{"formula": "(021)-oriented Sn4AlInNa2 surface", "sg": "No. 9", "xc": "r²SCAN+rVV10", "remark": "may be polar", "specific surface energy [J m⁻²]": 0.71}
{"formula": "(101)-oriented gamma-SeO2 surface", "xc": "r²SCAN+rVV10", "remark": "perhaps lowered by a distortion", "specific surface energy [J m⁻²]": 0.63}
{"formula": "BeSiP2", "sg": "Pna21", "case": "(120) surface", "xc": "r²SCAN", "specific surface energy [J m⁻²]": 1.05}
{"formula": "(100)-oriented V3B8 surface", "sg": "No. 12", "xc": "PBEsol", "specific surface energy [J m⁻²]": 3.11}
{"formula": "(001)-oriented Si2C surface", "sg": "No. 96", "xc": "r²SCAN", "specific surface energy [J m⁻²]": 1.67}
{"formula": "(20-1)-oriented InZnSbTe surface", "sg": "No. 9", "xc": "r²SCAN+rVV10", "specific surface energy [J m⁻²]": 0.51}
{"formula": "(021)-oriented BiSr2K surface", "sg": "No. 63", "xc": "r²SCAN+rVV10", "specific surface energy [J m⁻²]": 0.41}
{"formula": "W2ReC3", "sg": "P-6m2", "case": "(11-22) surface", "xc": "r²SCAN", "specific surface energy [J m⁻²]": 3.98}
{"formula": "(11-20)-oriented NbTiCdAgO6 surface", "sg": "No. 146", "xc": "r²SCAN", "specific surface energy [J m⁻²]": 1.05}
{"formula": "(001)-oriented Ga3OCl5 surface", "sg": "No. 2", "xc": "r²SCAN+rVV10", "specific surface energy [J m⁻²]": 0.12}
{"formula": "(0001)-oriented ZnAu2Cs surface", "sg": "No. 166", "xc": "r²SCAN", "specific surface energy [J m⁻²]": 0.29}
{"formula": "MnCl2", "sg": "Fd-3m", "case": "(311) surface", "xc": "r²SCAN+U+rVV10", "specific surface energy [J m⁻²]": 0.40}
{"formula": "(01-12)-oriented rhombohedral SnTe surface", "xc": "r²SCAN+rVV10", "specific surface energy [J m⁻²]": 0.34}
{"formula": "CaInSe2", "sg": "Fd-3m", "case": "(100) surface", "xc": "r²SCAN+rVV10", "specific surface energy [J m⁻²]": 0.33}
{"formula": "BaSnGe", "sg": "Pnma", "case": "(100) surface", "xc": "r²SCAN", "specific surface energy [J m⁻²]": 0.44}
{"formula": "(211)-oriented Ta2N surface", "sg": "No. 136", "xc": "r²SCAN", "specific surface energy [J m⁻²]": 2.53}
{"formula": "(20-21)-oriented delta-WC surface", "xc": "r²SCAN", "specific surface energy [J m⁻²]": 3.92, "measured": "WC (P-6m2): mean surface energy = 2.8 J/m²"}
{"formula": "BeTa2O6", "sg": "P42/mnm", "case": "(101) surface", "xc": "r²SCAN", "remark": "perhaps lowered by a distortion", "specific surface energy [J m⁻²]": 0.70}
{"formula": "(211)-oriented AlMg6LiO8 surface", "sg": "No. 225", "xc": "r²SCAN+rVV10", "specific surface energy [J m⁻²]": 2.94}
{"formula": "Re6OsIr", "sg": "Pmm2", "case": "(102) surface", "xc": "r²SCAN", "specific surface energy [J m⁻²]": 3.61}
{"formula": "(100)-oriented Bi2Pd2TiCa surface", "sg": "No. 122", "xc": "r²SCAN", "specific surface energy [J m⁻²]": 0.94}
{"formula": "ZnSiSb2", "sg": "I-42d", "case": "(101) surface", "xc": "r²SCAN", "remark": "may be polar", "specific surface energy [J m⁻²]": 0.73}
{"formula": "(010)-oriented InBr surface", "sg": "No. 63", "xc": "r²SCAN", "specific surface energy [J m⁻²]": 0.09}
{"formula": "Ta2NbVIr4Ge4", "sg": "I-42m", "case": "(110) surface", "xc": "r²SCAN", "remark": "may be polar", "specific surface energy [J m⁻²]": 2.50}
{"formula": "(110)-oriented Hf4Rb4Ge3O16 surface", "sg": "No. 32", "xc": "r²SCAN", "remark": "may be polar", "specific surface energy [J m⁻²]": 0.69}
{"formula": "(110)-oriented TaCs3Te4 surface", "sg": "No. 62", "xc": "r²SCAN+rVV10", "specific surface energy [J m⁻²]": 0.24}
{"formula": "(110)-oriented double perovskite TaInBa2O6 surface", "xc": "r²SCAN", "specific surface energy [J m⁻²]": 1.44}
{"formula": "Rb2Mo3O9(SeO3)", "sg": "P31c", "case": "(10-10) surface", "xc": "r²SCAN", "specific surface energy [J m⁻²]": 0.35}
{"formula": "(10-12)-oriented Ru3Sc2Si surface", "sg": "No. 194", "xc": "r²SCAN", "specific surface energy [J m⁻²]": 1.98}
{"formula": "defect chalcopyrite CdGa2Te4", "sg": "I-4", "case": "(102) surface", "xc": "r²SCAN+rVV10", "specific surface energy [J m⁻²]": 0.50}
{"formula": "Ti3Ru3AsP2", "sg": "Cm", "case": "(11-1) surface", "xc": "r²SCAN+rVV10", "specific surface energy [J m⁻²]": 1.83}
{"formula": "(310)-oriented MoZr5 surface", "sg": "No. 12", "xc": "r²SCAN", "specific surface energy [J m⁻²]": 1.78}